Computed values

Crystal	System	Theory	Remark	E_B(F 1s) − E_B(F 1s, F bonded to Si in SiF4 gas) [eV]
(101)-oriented α-cristobalite SiO2 with surface concentrations of 2.4 × 10¹⁴ OSi(CH3)3/cm² and 2.4 × 10¹⁴ OH/cm²	F atom (in F3Si; bonded to Si; one of 3 alike) of reacted SiF4 (split into CH3F3Si (with CH3 from the slab, with no bond to the surface) and F (on Si)), adsorbed at a surface density of 0.61 × 10¹⁴ per cm²	PBEsol ΔSCF on r2SCAN+rVV10 geometries	not checked against measurements; one of several forms of this termination; other products may be lower	-2.33